Computed values

Calculations on one Au atom on free-standing monolayer 1H-MoS2 with one S vacancy in the upper face, at 2% biaxial tension (at the transition state for passing through) with r²SCAN+rVV10 yield a deformation energy of the sheet of 4.85 eV.
Calculations on C occupying Si sites at the coincidence-lattice interface of tetragonal WSi2(110) against Ti-terminated TiN(111) (one solute atom per 0.71 nm², matched at 4:9 surface cells, rotated by 0.2°, TiN strained by 1.2% and 0.4%) with r2SCAN meta-GGA (remark: not checked against measurements; an idealized interface, with no sites tried inside the TiN; the conductor would break within itself first) yield a surface segregation energy of a substitutional solute from bulk WSi2 onto the WSi2 fracture surface (< 0 when bound) of -1.82 eV.
Calculations on an O atom (bonded to C; one of 3 alike) of intact adsorbed Mo(CO)6 on clean RuAl(110) (coverage 1.00 per nm²) with r²SCAN on r²SCAN+rVV10 geometries (remark: at best metastable, as a reacted form is lower; a charge-transfer final state, so the main line may lie higher) yield a QTAIM charge of O in the presence of the core hole, including the hole's charge of -0.71 e and an increase in the adsorbate's Bader electron population with the core hole (an overestimate of the charge transfer) of 0.85.
With ωB97X-D3(BJ), we obtain for gaseous GeBr2 (name: dibromogermylene) a net Hirshfeld charge on the Ge atom of 0.33 e and a q_Hirshfeld per Br atom of -0.17 e.
With r2SCAN meta-GGA, we obtain for a Ga atom (bonded to 4 O; 3.76 Å from the defect) at interstitial H (charge -1; as H on metal; nearest metals Zn at 1.8 Å, In at 1.9 Å, In at 2.8 Å, Ga at 2.8 Å and In at 3.1 Å) in amorphous InGaZnO4 of low density (5.24 g/cm³) (remark: such values missed their lab check; a learned potential made the glass; usually not the lowest form at this charge) a quadrupole interaction constant C_Q of the ⁷¹Ga nucleus of -14.9 MHz and an EFG tensor asymmetry of 0.82.
With RPBE at r²SCAN's lattice, we obtain for a nitrogen-for-oxygen substitution next to an indium-for-hafnium substitution (N(O)–In(Hf)) in monoclinic HfO2 (charge +3, at a 3-fold site of O, C1 symmetry) a ⟨d(N–O)⟩ over 2 O neighbors of the defect N of 1.376 angstrom.
With ωB97M-V//ωB97X-D3(BJ), we obtain for the gas-phase ion-pair formation e⁻ + HfF4(NCMe) → HfF4⁻ + MeCN⁺ + e⁻ (NCMe: acetonitrile) (remark: not checked against measurements) a thermochemical reaction threshold ΔE(0 K) of 12.30 eV.
Calculations on a hydrogen interstitial defect next to a carbon-for-silicon substitution (H(i)–C(Si)) in zinc-blende Si0.5Ge0.5 in No. 216 (an ordered alloy, charge 0, spin 1/2, about C3v symmetry, nucleus: Ge with 4 Si at 2.39 to 2.40 Å, 7.54 Å from the atom with the most spin, mean of 3 alike) with r²SCAN on HSE06 geometries (remark: the isotropic part lacks core polarization) yield an a_iso(⁷³Ge) of -3.67 MHz and an anisotropic ⁷³Ge hyperfine coupling constant b (A∥ = a + 2b) of -0.32 MHz.
With rev-vdW-DF2, we obtain for N* on Ru(10-15) a Bader net charge Q_ads of -0.88 e, a work function change upon adsorption at one adsorbate per 1.35 nm² of 0.09 eV and a maximum harmonic vibrational wavenumber of the adsorbate of 527 cm-1.
With LAK on r²SCAN geometries, we obtain for a Zn atom (bonded to 4 O; 3.02 Å from the defect) at an O vacancy holding one H (charge +1; as H on metal; the missing O was bonded to 2 In and 2 Zn; nearest metals Zn at 1.9 Å, In at 2.1 Å, In at 2.5 Å, Zn at 3.0 Å and Ga at 3.4 Å) in amorphous InGaZnO_x (In/Ga/Zn molar ratio 1/1/2) (remark: such values missed their lab check; a learned potential made the glass) a nuclear quadrupole coupling constant C_Q of ⁶⁷Zn of 33.0 MHz.
Calculations on gaseous InMe2(OPh) (name: dimethyl(phenoxo)indium) with r²SCAN-D4//ωB97X-D3(BJ) (remark: not checked against measurements) yield a vertical ionisation energy (VIE) of 7.51 eV, a first adiabatic ionization energy of 7.02 eV, an AEA of 1.06 eV and a vertical detachment energy (VDE) of the anion of 1.89 eV.
Calculations on a surface Ir atom (bonded to 9 Ir, and to Ta of the adsorbate; level with the adsorbate-free surface's top heavy atom) beside intact adsorbed TaCl5 on bare (111)-oriented iridium surface (coverage 0.98 per nm²) with r²SCAN on r²SCAN+rVV10 geometries yield a ground-state Bader charge of Ir of -0.30 e and a QTAIM charge of Ir in the presence of the core hole, including the hole's charge of -0.43 e.